Calculated properties

Task: estimate the HISS result for tellurium-site arsenic in ordered AgInS$_{1.5}$Te$_{0.5}$ (space group C2) (12.5% As) (remark: doubtful).
Answer: computed maximum bandgap in the neighbourhood of the Fermi energy 1.112 eV and computed highest occupied to lowest unoccupied eigenvalue gap 1.112 eV

Q: What does HISS give for ordered MgHf$_{0.5}$Ti$_{1.5}$O$_{5}$ (space group Cm)?
A: The computed maximum bandgap in the neighbourhood of the Fermi energy is 5.508 eV and the computed highest occupied to lowest unoccupied eigenvalue gap is 5.508 eV.